According to PET-OMAD-S (machine-learned potential), SrZn3 intermetallic (C2/m) has a formation energy of -0.19 eV per atom.